DFT results

rutile TiO2 supercell (8 formula units) with 1 Al substituting for Ti and 1 F for O, lowest arrangement found, (001) film at 0% biaxial strain, space group Cm / r2SCAN+rVV10 (remark: not checked against measurements) / effective number of neighbours coordinating titanium 5.7 / largest deviation of Ti from its ideal lattice site 0.22 Å / largest deviation of O from its ideal lattice site 0.08 Å / largest deviation of F from its ideal lattice site 0.09 Å
SrTiO3 (perovskite), (110) film clamped to the lattice of SrVO3, space group Imm2 / r2SCAN+rVV10 (remark: not checked against measurements) / effective number of neighbours coordinating titanium 6 / largest deviation of Ti from its ideal lattice site 0.02 Å / largest deviation of O from its ideal lattice site 0.21 Å
perovskite SrTiO3 with 1 Sc and 1 Ta both substituting for Ti per 8 formula units, lowest arrangement found, stress-free, space group P1 / r2SCAN+rVV10 (remark: not checked against measurements; functionals give different space groups) / effective number of neighbours coordinating titanium 5.8 / largest deviation of Ti from its ideal lattice site 0.11 Å / average Ta–ligand bond length 1.972 Å / shortest Ta bond length 1.934 Å / effective number of neighbours coordinating tantalum 6 / largest deviation of Ta from its ideal lattice site 0.02 Å
rutile TiO2 supercell (8 formula units) with 1 Al substituting for Ti and 1 F for O, lowest arrangement found, (110) film clamped to the lattice of MoO2, space group P1 / r2SCAN+rVV10 (remark: not checked against measurements) / effective number of neighbours coordinating titanium 5.3 / largest deviation of Ti from its ideal lattice site 0.27 Å / largest deviation of O from its ideal lattice site 0.11 Å / largest deviation of F from its ideal lattice site 0.09 Å
BaTiO3 (perovskite), (001) film at +1% biaxial strain, space group Amm2 / r2SCAN+rVV10 (remark: not checked against measurements) / effective number of neighbours coordinating titanium 5.1 / largest deviation of Ti from its ideal lattice site 0.20 Å / largest deviation of O from its ideal lattice site 0.04 Å
TiO2:Al (rutile, 2 Al_Ti + 1 V_O in 8 f.u.), lowest arrangement found, (101) film strained 50% of the way to the lattice of RuO2, space group P1 / r2SCAN+rVV10 (remark: not checked against measurements) / effective number of neighbours coordinating titanium 5.4 / largest deviation of Ti from its ideal lattice site 0.43 Å / largest deviation of O from its ideal lattice site 0.28 Å
tetragonal (P42/nmc) HfO2 with Ti on 6.25% of the cation sites, clamped to the polar phase's (001) plane at -1% biaxial strain, in its own lowest orientation, one quasi-random Hf30Ti2O64 cell / r2SCAN+rVV10 (remark: the tetragonal cell is distorted, and is tetragonal only on average) / effective number of nearest neighbors of Ti 5.3 / mean bond distance of Ti to its bonded neighbours 1.946 Å / effective number of nearest neighbors of Hf 6.6 / mean bond distance of Hf to its bonded neighbours 2.119 Å / effective number of nearest neighbors of O 3.3 / mean bond distance of O to its bonded neighbours 2.106 Å
tetragonal polymorph of Hf0.5Zr0.5O2 (P42/nmc) with titanium replacing 12.5% of the host cations, clamped to the polar phase's (111) plane at 0% biaxial strain, in its own lowest orientation, one quasi-random Hf14Zr14Ti4O64 cell / r2SCAN+rVV10 (remark: the tetragonal cell is distorted, and is tetragonal only on average) / effective number of nearest neighbors of Ti 4.8 / mean bond distance of Ti to its bonded neighbours 1.918 Å / effective number of nearest neighbors of Hf 6.2 / mean bond distance of Hf to its bonded neighbours 2.113 Å / effective number of nearest neighbors of Zr 6.5 / mean bond distance of Zr to its bonded neighbours 2.141 Å
polar orthorhombic (Pca21) ZrO2 with Ti on 6.25% of the cation sites, clamped to the polar phase's (111) plane at +3% biaxial strain, in its own lowest orientation, one quasi-random Zr30Ti2O64 cell / r2SCAN+rVV10 (remark: the best-oriented polar phase is strongly distorted) / effective number of nearest neighbors of Ti 5.4 / mean bond distance of Ti to its bonded neighbours 1.970 Å / effective number of nearest neighbors of Zr 6.3 / mean bond distance of Zr to its bonded neighbours 2.140 Å / effective number of nearest neighbors of O 3.1 / mean bond distance of O to its bonded neighbours 2.128 Å
perovskite CaTiO3, (001) film at -3% biaxial strain, space group Pm / r2SCAN+rVV10 (remark: not checked against measurements) / effective number of neighbours coordinating titanium 5.6 / largest deviation of Ti from its ideal lattice site 0.13 Å / largest deviation of O from its ideal lattice site 0.49 Å
Sr4Ti3O10:Zr (Ruddlesden-Popper structure, 1 Zr in place of Ti per 2 f.u.), stress-free, space group C2/m / r2SCAN+rVV10 (remark: not checked against measurements) / effective number of neighbours coordinating titanium 6 / largest deviation of Ti from its ideal lattice site 0.11 Å / average Zr–ligand bond length 2.067 Å / shortest Zr bond length 2.064 Å / effective number of neighbours coordinating zirconium 6 / largest deviation of Zr from its ideal lattice site 0.00 Å
ZrO2 (Pca2₁) doped with Ti at 12.5% of the cation sublattice, (001) film at +2% biaxial strain, one quasi-random Zr28Ti4O64 cell / r2SCAN+rVV10 (remark: the polar phase is strongly distorted) / effective number of nearest neighbors of Ti 5.4 / mean bond distance of Ti to its bonded neighbours 1.969 Å / effective number of nearest neighbors of Zr 6.3 / mean bond distance of Zr to its bonded neighbours 2.137 Å / effective number of nearest neighbors of O 3.1 / mean bond distance of O to its bonded neighbours 2.111 Å
antipolar Pbca phase of Hf0.5Zr0.5O2 with 6.25% Ti substitution on the cation sublattice, clamped to the polar phase's (111) plane at -1% biaxial strain, in its own lowest orientation, one quasi-random Hf15Zr15Ti2O64 cell / r2SCAN+rVV10 / effective number of nearest neighbors of Ti 6.4 / mean bond distance of Ti to its bonded neighbours 2.039 Å / effective number of nearest neighbors of Hf 6.9 / mean bond distance of Hf to its bonded neighbours 2.128 Å / effective number of nearest neighbors of Zr 6.8 / mean bond distance of Zr to its bonded neighbours 2.140 Å
TiO2:Al (rutile, 2 Al_Ti + 1 V_O in 8 f.u.), lowest arrangement found, (110) film at 0% biaxial strain, space group Cm / r2SCAN+rVV10 (remark: not checked against measurements) / effective number of neighbours coordinating titanium 5.4 / largest deviation of Ti from its ideal lattice site 0.44 Å / largest deviation of O from its ideal lattice site 0.28 Å
perovskite-type SrTiO3/SrHfO3 superlattice with (001) interfaces, 1 and 1 cation planes in turn, stress-free, space group Pc / r2SCAN+rVV10 (remark: not checked against measurements; its symmetry isn't settled) / effective number of neighbours coordinating titanium 5.5 / largest deviation of Ti from its ideal lattice site 0.14 Å / average Hf–ligand bond length 2.062 Å / shortest Hf bond length 2.045 Å / effective number of neighbours coordinating hafnium 6 / largest deviation of Hf from its ideal lattice site 0.03 Å
perovskite SrTiO3 with 1 In for Ti and 1 Ta for Ti in 4 formula units, lowest arrangement found, stress-free, space group P1 / r2SCAN+rVV10 (remark: not checked against measurements) / effective number of neighbours coordinating titanium 5.6 / largest deviation of Ti from its ideal lattice site 0.12 Å / average In–ligand bond length 2.125 Å / shortest In bond length 2.119 Å / effective number of neighbours coordinating indium 6 / largest deviation of In from its ideal lattice site 0.03 Å